DFT results

cubic V (110)/orthorhombic BaTiO₃ (100), fit 2 was studied in r²SCAN+rVV10 (remark: this method failed a lab check: work of separation), where its interfacial work of separation equals 3.21 J m-2.
Within r²SCAN+rVV10, hexagonal CdS (112̄0)/tetragonal Bi₂MgO₆ (100) is found to have an interfacial work of separation of 1.24 J m-2, a d_min (film–substrate) of 1.61 angstrom and an interfacial dipole energy of -0.338 eV.
hexagonal Ti₂AlC (0001)/hexagonal Mg (0001) was studied in r²SCAN+rVV10, where its interfacial work of separation equals 2.62 J m-2, its d_min (film–substrate) equals 2.82 angstrom and its work function of Ti₂AlC minus that of Mg equals 0.932 eV.
Within r²SCAN+rVV10, cubic Al (111)/hexagonal TiSe (101̄0) is found to have an interfacial work of separation of 0.996 J m-2, a d_min (film–substrate) of 2.45 angstrom and a work function of Al minus that of TiSe of 0.173 eV.